At the r²SCAN+rVV10 level, KSnAsTe3 (space group P21/m) shows a convex hull distance ΔE_hull of 67 meV/atom, an E_coh per atom of 2.91 eV/atom, a mass per unit volume of 5.01 g/cm3 and a spin-orbit-corrected formation energy per atom of -0.406 eV/atom.
At the r2SCAN meta-GGA level, hexagonal Hf₂Sc₆Y (space group P6̄m2) shows a nearest-neighbour Sc–Sc distance of 3.08 angstrom, a minimum Sc–Hf interatomic distance of 3.11 angstrom and a nearest-neighbour Y–Y distance of 3.30 angstrom.
According to r²SCAN+rVV10, triclinic C₁₂H₈AgF₃N₂O₄S (space group P1̄) has a main component Vzz of the EFG tensor at Ag of -18.3 ×10²¹ V/m², an EFG asymmetry (Ag) of 0.19, a main component Vzz of the EFG tensor at S of 2.79 ×10²¹ V/m², an EFG asymmetry (S) of 0.15, a magnitude of the S quadrupole coupling constant of 4.69 MHz and a highest nuclear quadrupole resonance frequency of sulfur of 2.35 MHz.
At the r2SCAN meta-GGA level, trigonal Ir₂RuY₃ (space group P3̄m1) shows a Fermi-level density of states g(EF) in the presence of SOC of 0.38 per eV per atom and a cohesive energy including spin-orbit coupling of 5.88 eV/atom.